Calculated properties

Compound, Space group, Case, Theory, Remark, Result
BrIRb2, "P4/mmm, No. 123", "Se(I) defect, 1 in 8", PW91, -, net magnetic moment of the simulation cell (spin only) 1 μ_B; highest spin moment of any atom 0.887 μ_B
beta-gallium nitride, -, "neutral H(i) defect, 32-atom cell, N-rich", DFT-r2SCAN, doubtful, formation enthalpy 3.18 eV
Ba6KRb, "P-6m2, No. 187", -, DFT (LDA), -, E_f 0.19 eV per atom
Ge2N8SiSn3, "Pm, No. 6", "neutral V(Ge) defect (site 2 of 2), 28-atom cell", MS2, -, net magnetic moment of the simulation cell (spin only) 4 μ_B; highest spin moment of any atom 0.739 μ_B